Simulation summary

Task: estimate the r2SCAN result for Y3NiPd (C2/m).
Answer: color coordinate L* 80, a* value -3, CIELAB b* 5 and C* (CIELAB color) 5

Q: What does r2SCAN+U give for Li2NpPuF8 (I-4)?
A: The formation energy from the elements is -3.82 eV per atom.